Calculated properties

hybrid DFT (HSE06) predicts that Sn on Sb's site in AlSb (F-43m) has a closest tin–aluminum distance, charge state 0 of 2.62 angstrom and a Sn displacement from the ideal lattice site, charge state 0 of 0.06 angstrom.